| Crystal | Symmetry | Functional | Bulk modulus [GPa] |
|---|---|---|---|
| TaMn2Al5 | I4/mmm | r2SCAN meta-GGA | 111 |
| Th2Ni17-type Ti2Be17 | - | r2SCAN meta-GGA | 130 |
| NbFe4Au | F-43m | r2SCAN meta-GGA | 162 |
| BaSrPd2In4 | Amm2 | r2SCAN meta-GGA | 46 |
| Y3Co2Ge4 | C2/m | r2SCAN meta-GGA | 98 |
| Sr3HoRhO6 | R-3c | r2SCAN meta-GGA | 119 |
| Ta2NbW8 | C2/m | r2SCAN meta-GGA | 283 |
| Nb2Pt3S8 | Pbam | r2SCAN meta-GGA | 34 |